Calculations on thermal ALD of TiSi2 on Si-terminated C54-TiSi2(111) from Ti(N(CH3)2)2Cl2, then SiH4 (doses: 10 Pa for 2 s then 100 Pa for 10 s, with 5 s purges) with a mean-field microkinetic model on r2SCAN+rVV10//rev-vdW-DF2 (worse than guessing on published processes) (remark: this model missed its lab check; growth from the precursor alone may be false; the model has no sink for the precursor's carbon, so any that stays limits growth; some by-products' volatility is assumed; saturation is unsure, as dense layers rebuild the surface; no growth of TiSi2, with solid SiC favoured; that may be false, as this functional puts deposition too far uphill; the precursor alone deposits more if its residues can form a compound) yield a net Si growth per cycle (300 °C) of 0.00 atoms/nm², a net Ti growth per cycle (300 °C) of 0.00 atoms/nm², a net Si growth per cycle (400 °C) of 0.00 atoms/nm² and a net Ti growth per cycle (400 °C) of 0.00 atoms/nm².
With a mean-field microkinetic model on rev-vdW-DF2 (worse than guessing on published processes), we obtain for thermal ALD of Ti5Si3 on Si/Ti-terminated Ti5Si3(0001) from TiCl4, then SiCl4, then H2 (doses: 10 Pa for 2 s then 100 Pa for 10 s then 100 Pa for 10 s, with 5 s purges) (remark: this model missed its lab check; some by-products' volatility is assumed; etching; that may be false, as this functional puts deposition too far uphill; the amount may depend on the film's assumed reach) a net Si growth per cycle (400 °C) of -5.6 atoms/nm² and a net Ti growth per cycle (400 °C) of -9.4 atoms/nm².